DFT results

Ga₅P₄As in R3̄m
functional: MACE-MPA-0 (machine-learned potential)
heat of formation: -0.08 eV per atom

Mg2PtO4 in Cmmm
functional: GGA-PBEsol
heat of formation: -1.90 eV per atom

SnGe5Se3TeS2 in Cm
functional: r2SCAN-L
remark: doubtful: it includes the strain energy of another functional's geometry
heat of formation: -0.17 eV per atom

LaSnAgN (lanthanum tin silver nitride) in Cmcm
functional: OFR2
remark: doubtful: it includes the strain energy of another functional's geometry
heat of formation: -0.30 eV per atom

MgRuCo2C in P4/mmm
functional: SevenNet-0 (machine-learned potential)
heat of formation: -0.08 eV per atom

NaAlSe₂ (sodium aluminum selenide) in I4/mcm
functional: HSE
remark: doubtful: it includes the strain energy of another functional's geometry
heat of formation: -1.16 eV per atom

RbBeAs in P63/mmc
functional: HSE
heat of formation: -0.43 eV per atom

AcCd₂BiO₆ (actinium cadmium bismuth oxide) in R3
functional: HSE
heat of formation: -1.62 eV per atom

LiY₂RuO₆ (lithium yttrium ruthenium oxide) in P2₁/c
functional: GGA-PBEsol
heat of formation: -2.58 eV per atom

InSeCl in Pmmn
functional: r²SCAN
remark: doubtful: it includes the strain energy of another functional's geometry
heat of formation: -0.96 eV per atom

MoMnFeAl in F-43m
functional: GGA-PBEsol
heat of formation: -0.25 eV per atom

FeRhPd in P4/nmm
functional: MACE-MPA-0 (machine-learned potential)
heat of formation: -0.06 eV per atom